{"formula": "AgCl3", "sg": "R-3c", "xc": "DFT-PBE", "magnetic moment per atom [μ_B/atom]": 0.00}